Simulation summary

SiI2OC(CH3)(CHC(CH3)(O))* → SiIOC(CH3)(CHC(CH3)(O))* + I* on the Si-terminated IrSi(011) surface (b < a < c) by r2SCAN+rVV10//rev-vdW-DF2 (remark: the same calculation in rev-vdW-DF2 missed its lab check) → E_TS − E_IS, with the adsorbed reactant as initial state 0.21 eV
calcium disilicide (CaSi2) (R-3m), 0.2 at.% excess Ca by PBEsol + dilute-defect thermodynamics (remark: the same calculation in r2SCAN missed its lab check on diffusion in compounds; a lower path may exist) → apparent basal-plane diffusion activation energy at 300 °C, Ca antisite–vacancy complex mechanism, formation plus migration 2.30 eV, apparent basal-plane diffusion activation energy at 300 °C, Si antisite–vacancy complex mechanism, formation plus migration 6.88 eV